Simulation summary

HfSnS3 (space group Pnma) by r2SCAN+rVV10 -> chain binding energy 396 meV/Å